DFT results

| formula | system | functional | remark | Bader partial charge on the reacting O atom in the transition-state structure [e] | Bader partial charge on the reacting H atom in the transition-state structure [e] | Bader partial charge on the reacting Mo atom in the transition-state structure [e] | Bader partial charge on the reacting Cl atom in the transition-state structure [e] |
|---|---|---|---|---|---|---|---|
| non-crystalline SiO2 with 4.1 surface OH groups per square nanometer | reaction O-H* + MoO2Cl2 → O-MoO2Cl* + HCl at a full inhibitor layer of (3-aminopropyl)triethoxysilane (bound by APTES + H* → SiC7H18NO2* + C2H6O; 1.4 per nm²), less one molecule per cell,, 1.45 nm² surface unit cell | r2SCAN+rVV10 | one patch of a glass that a learned potential made; the slab has a lower form | -1.43 | 0.51 | 2.60 | -0.55 |